DFT results

tetragonal PbSnCs2F6 (P4/mmm) by SevenNet-0 (machine-learned potential) → average volume per atom 22.9 A^3/atom
tetragonal PdNi (P4mm) by DFT-LDA → DOS near EF (about ±0.4 eV) 1.515 states/eV per atom, largest local magnetic moment (spin contribution) 0.774 μ_B
ilmenite-type SnZnO3(0001) surface, 9.5 Å thick by PBE+D3(BJ) → E_vac − E_VBM 7.04 eV
Sn2Ge2SSe3 (Pm), neutral Se vacancy (site 3 of 6), 32-atom cell, from the pure elements by PET-OMAD-S (machine-learned potential) (remark: doubtful: it includes the strain energy of another functional's geometry) → defect formation enthalpy ΔHf 2.38 eV
monoclinic Sn5Si3 (Cm), carbon substitutional on tin (CSn) (site 5 of 5), x_C = 10% by r²SCAN → a 15.63 Å, lattice constant b 4.212 Å, lattice parameter c 7.272 Å, average bond length at the dopant site (4 nearest neighbors) 2.307 Å, per-atom volume change ΔV/V0 -8.871 %
monoclinic MoWGe2Si2 (C2/m) by PET-OMat-S (machine-learned potential) → bulk modulus 183 GPa
perovskite MgKF3, gallium substitutional on magnesium (GaMg), 1-in-8 replacement by HSE06@PBE → calculated largest energy gap near the Fermi level 5.971 eV, calculated electronic gap between occupied and empty levels 1.420 eV, net spin magnetisation per cell 1 μ_B, largest local magnetic moment (spin contribution) 0.404 μ_B
tetragonal Al2PSb (P-4m2), neutral aluminum-on-phosphorus antisite (AlP), relative to the pure elements, supercell of 32 atoms by SevenNet-0 (machine-learned potential) → defect formation enthalpy ΔHf 2.41 eV